| Formula | Symmetry | System | measured | Theory | Remark | Result |
|---|---|---|---|---|---|---|
| MnCo4Al5 | P4/mmm | +1.5% uniaxial strain along [100] | - | DFT (PBEsol) | - | theoretical band gap E_g 0.0 eV |
| tetragonal Ti8AgPdZn2 | I4/mmm, no. 139 | uniaxially strained by +0.5% along [001] | - | DFT (r2SCAN) | - | strain averaged over the two transverse directions -0.207 % |
| monoclinic CoIrPt4Al8 | C2/m, no. 12 | -0.8% (010) biaxial strain | - | DFT (PBEsol) | - | theoretical band gap E_g 0.0 eV |
| orthorhombic CaFeF5 | Immm, no. 71 | - | - | hybrid DFT (HSE06) | - | maximum site-projected spin moment 4.345 μB |
| monoclinic molybdenum(III) sulfide | P2_1/m, no. 11 | +1.5% (001) biaxial strain | - | mBEEF | doubtful: the average over energy may be far from the value at the Fermi level itself, and can even change the other way | electronic density of states near the Fermi level (within about 0.2 eV) 0.399 states/eV per atom |
| monoclinic Rb2TlTb3S6 | C2/m, no. 12 | - | - | DFT (PBEsol) | - | maximum site-projected spin moment 5.861 μB |
| elpasolite Cs2NaYbCl6 | - | +1.2% (001) biaxial strain | - | PET-OMat-S (machine-learned potential) | - | E_strained − E_unstrained 0.966 meV per atom; direction-averaged in-plane stress σ_ip (positive for tension) 0.384 GPa |
| Fe2PdPt6 | C2/m | - | - | hybrid DFT (HSE06) | - | theoretical band gap E_g 0.0 eV |
| tetragonal calcium disilicide | P4_2/mnm, no. 136 | - | CaSi2 (R-3m): density = 2.5 g/cm³ (298 K) | DFT (r2SCAN) | - | volumetric mass density 1.673 g cm⁻³; ⟨d_NN⟩ 2.379 Å; lattice parameter a 5.609 Å; c lattice constant 6.074 Å; average distance from the Si site to the atoms in its nearest-neighbour shell 2.115 Å |
| Ba2CuInO3S | P4/nmm | +4.5% shear strain between [110] and [001] | - | optB88-vdW | - | shear stress σ_s 1.919 GPa |
| Mo2HfSe6 | C2/m | - | - | r²SCAN+rVV10 | - | cell volume per atom 23 A^3/atom |
| trigonal In7GaTe3Se5 | P3m1, no. 156 | under 3 GPa pressure | - | rev-vdW-DF2 | - | cell volume per atom 29 A^3/atom |
| tetragonal LaFeIrGa2 | I-4m2, no. 119 | - | - | DFT (PBEsol) | - | net magnetization 0.4 μB/atom |
| monoclinic SbAs3Se2Te4 | Pm, no. 6 | - | - | r²SCAN+D3(BJ) | - | cell volume per atom 28 A^3/atom |
| tetragonal Ag5F4I | I4/m, no. 87 | - | - | DFT (PBEsol) | - | cell volume per atom 17 A^3/atom |
| D019 MoCo3 | - | - | - | hybrid DFT (HSE06) | doubtful: the cells may be in different spin or electronic states, so their differences needn't come from the stated change | electronic density of states near the Fermi level (within about 0.2 eV) 0.310 states/eV per atom; spin polarization near E_F -2.16 % |
| C2H6IAs | Pbca | on the lattice of C2H6ISb | - | HSE06+D3 | - | ⟨d_NN⟩ 1.327 Å; mean bond length between the As site and its 2 nearest neighbours 1.959 Å |
| rhombohedral MgHg2Zn2Te5 | R3m, no. 160 | R3m configuration, 43% heteroatomic pairs | - | PET-OMat-S (machine-learned potential) | - | cell volume per atom 33 A^3/atom |
| InTe2 | P63/mmc | - | - | rVV10 | - | theoretical band gap E_g 0.0 eV |
| TaCr2BC | Pmc21 | - | - | hybrid DFT (HSE06) | - | theoretical band gap E_g 0.0 eV |
| orthorhombic lead monosulfide | Amm2, no. 38 | - | PbS (rocksalt, Fm-3m): smallest direct gap = 0.41 eV (300 K) | hybrid DFT (HSE06) | - | theoretical minimum vertical band gap 1.241 eV |
| orthorhombic MgScPt4Ga2 | Amm2, no. 38 | - | - | WC | - | electronic density of states near the Fermi level (within about 0.2 eV) 0.339 states/eV per atom |
| cubic BaNbF6 | Fm-3m, no. 225 | - | - | PET-MAD-S 1.6 (machine-learned potential) | - | frequency of the lowest Γ-point optical mode (negative values denote imaginary frequencies) -44.30 cm⁻¹ |
| triclinic Ni2Pd2Au3In2 | P1, no. 1 | Cm-type ordering | - | MACE-MPA-0 (machine-learned potential) | - | cell volume per atom 16 A^3/atom |